DFT results

HSE06 run on GaAs, As_Ga-Be_Ga complex, charge 0, spin 1/2, about Cs symmetry, nucleus: As with 3 Ga at 2.48 to 2.49 Å and 1 As at 2.52 Å, 4.13 Å from the atom with the most spin, mean of 2 alike (remark: the isotropic part lacks core polarization; in a test radical the isotropic part was over 25% off the all-electron value) finished: ⁷⁵As isotropic hfcc = 111 MHz, ⁷⁵As anisotropic hyperfine constant b (A∥ = a + 2b) = 45.3 MHz
r²SCAN run on amorphous gallium zinc oxide with an atomic Ga:Zn ratio of 1:2, O atom (bonded to 3 Ga; 3.47 Å from the defect) at an O vacancy (charge +2; the missing O was bonded to 1 Ga and 2 Zn; nearest metals Zn at 1.7 Å, Ga at 2.6 Å, Zn at 3.1 Å, Zn at 3.2 Å and Ga at 3.3 Å) (remark: such values missed their lab check; a learned potential made the glass) finished: NQCC C_Q for ¹⁷O = 5.88 MHz, ηQ = 0.29
rev-vdW-DF2 run on reaction Ru(C2H5)Cp(CO)2* → Ru(C2H5)Cp(CO)* + CO* on Ru(0001) precovered with 7.5 NH per nm², slab area 1.59 × 10⁻¹⁴ cm² per cell (remark: the layer has a lower arrangement that the search missed) finished: Ru–C distance in the transition state, breaking bond = 2.48 Å, abs(ν_imag) at the TS, rigid slab = 99 cm⁻¹, Q_ads^TS (Bader, net) = -1.09 e, ΔZPE‡ (forward) = -0.05 eV
r2SCAN+rVV10//rev-vdW-DF2 run on elementary step SiH3Cl* → SiH3* + Cl* on the Co/Si-terminated CoSi(100) surface precovered by 1.3 iPr-amd nm⁻², 1.56 nm² cell, iPr-amd: N,N'-diisopropylacetamidinate (remark: the same calculation in rev-vdW-DF2 missed its lab check on clean surfaces' barriers; it may split as it lands; the barrier may be too high, as the path starts above the reactants' lowest state; the slab's lower magnetic state isn't used) finished: ETS − EIS, with the adsorbed reactant as initial state = 0.59 eV
optB88-vdW//rev-vdW-DF2 run on SiH3CH3(ads) → SiH2CH3(ads) + H(ads) on TiSi2(111) (C54 phase, Si termination, Cl precoverage 10.3 nm⁻²), slab area 1.36 × 10⁻¹⁴ cm² per cell (remark: the same calculation in rev-vdW-DF2 missed its lab check on clean surfaces' barriers; the surface itself rearranges; the layer rearranges into a lower form than its reference; the layer has a lower arrangement that the search missed; the barrier may be too high, as the path starts above the reactants' lowest state; counts from the reactant's rearranged layer; the top may be too high, as its layer is in a higher form than the reactant's; may include a further rebuilding of the surface) finished: ETS − EIS, with the adsorbed reactant as initial state = 1.67 eV
r²SCAN run on monoclinic HfO2, Si_Hf-W_Hf complex, μ_tot(q = -1) = 1 μB, μ_tot(q = -2) = 2 μB, q = -1 in a metastable atomic configuration (remark: may be a broken-symmetry spin state; the carrier changes its orbital on the way; such barriers missed their lab check, and real ones can be far lower) finished: ΔEb for electron capture, q = -1 (classical, from potential energy curves along the configuration coordinate) = 0.13 eV, activation barrier for capture of an electron at charge -1, Marcus model = 0.08 eV
ωB97M-V/SMD//B3LYP-D4 run on aqueous cleavage of the Si-C bond of Si(OH)2-CH2 in the ring Si(OH)2CH2(SiH2CH2)2 (a cluster model of SiC or SiCO) by HF, associative pathway, 3 additional explicit waters, etchant concentration 1 mol/L (remark: this method missed its lab check; a lower path may exist) finished: ΔG‡(25 °C, largest rise from reactants or any earlier minimum) = 169.9 kJ/mol, log10 of the pseudo-first-order Eyring rate constant per bond in s⁻¹ at 25 °C and 1 mol/L etchant = -17.0, dilute-limit log k at 25 °C (k = second-order Eyring rate constant per bond in M⁻¹ s⁻¹) = -17.0
r2SCAN on r2SCAN+rVV10 geometries run on isolated slab with 8 metal-atom layers built from bulk P42/nmc Hf0.5Zr0.5O2 in the (110) orientation, indices based on a 3.6 × 3.6 × 5.2 Å unit cell, alternating Hf/Zr layers, 2 substitution(s) of 2 F for one O per 26 Å² on each side (remark: not checked against measurements; the bare film is only metastable; it may have no barrier to the lower form; only metastable) finished: ΔE per O → 2 F exchange vs. the bare slab (HF in, H2O out, negative if favorable) = -2.720 eV